Formula & Symmetry & Functional & Remark & Result \\
\hline
sodium trivanadate (NaV₃O₈) & #11 & hybrid DFT (HSE06) & - & energy of the cheapest swap of two unlike atoms 2.63 eV \\
Ag₃SbTe₃ & #148 & HSE06 with spin-orbit coupling where it matters, at 300 K & - & density-of-states mass of the holes in HSE06 1.57 mₑ \\
Li₂FeGaO₄ & #10 & DFT (r2SCAN) & - & volume 9 Å³/atom \\
(0001)-oriented LiCo₄O₈ surface & #166 & DFT (r2SCAN) & may be polar & surface energy 0.3 J/m2 \\